Calculated properties

* tetragonal AgHg₂TlTe₄ (I4̄2m): GGA-PBEsol frequency of the lowest Γ-point optical mode (negative values denote imaginary frequencies) 23.82 cm-1, Tr(κ_L)/3 at 300 K 1.563 W/m·K, in-plane (⊥ c) lattice thermal conductivity at 300 K 1.590 W/m·K, c-axis lattice thermal conductivity at 300 K 1.507 W/m·K, directionally averaged lattice thermal conductivity at 300 K without isotope scattering 1.567 W/m·K
* Nb2Ru5Ir (Amm2): GGA-PBEsol frequency of the lowest Γ-point optical mode (negative values denote imaginary frequencies) 41.10 cm-1
* tetragonal Lu₁₀CuAu (I4/mmm), uniaxial strain ∥ [001]: +1.2%: r²SCAN frequency of the lowest Γ-point optical mode (negative values denote imaginary frequencies) 37.36 cm-1
* monoclinic Ca₂CrN₂ (C2/m): MACE-MPA-0 (machine-learned potential) frequency of the lowest Γ-point optical mode (negative values denote imaginary frequencies) 122.2 cm-1
* cubic Li₉NS₃ (Pm3̄m): GGA-PBEsol frequency of the lowest Γ-point optical mode (negative values denote imaginary frequencies) 179.0 cm-1, Tr(κ_L)/3 at 300 K 3.778 W/m·K, directionally averaged lattice thermal conductivity at 300 K without isotope scattering 3.801 W/m·K
* cinnabar (mercuric sulfide), +2% biaxial strain parallel to (0001): rev-vdW-DF2 frequency of the lowest Γ-point optical mode (negative values denote imaginary frequencies) 36.91 cm-1
* tetragonal CdNbPt₂ (P4/mmm): PET-OMAD-S (machine-learned potential) frequency of the lowest Γ-point optical mode (negative values denote imaginary frequencies) 83.73 cm-1
* cubic HfCu₄Zn (F4̄3m): GGA-PBEsol frequency of the lowest Γ-point optical mode (negative values denote imaginary frequencies) 97.08 cm-1
* ZrNbWN3 (P-3m1): SevenNet-l3i5 (machine-learned potential) frequency of the lowest Γ-point optical mode (negative values denote imaginary frequencies) -227.2 cm-1
* trigonal NiCo₂Ge₂ (P3m1): PET-OMat-S (machine-learned potential) frequency of the lowest Γ-point optical mode (negative values denote imaginary frequencies) 92.95 cm-1
* D03 triiron aluminide, +2% biaxial strain parallel to (001): r²SCAN frequency of the lowest Γ-point optical mode (negative values denote imaginary frequencies) 178.5 cm-1
* cubic Cs₂LiScCl₆ (Fm3̄m): GGA-PBEsol frequency of the lowest Γ-point optical mode (negative values denote imaginary frequencies) 54.05 cm-1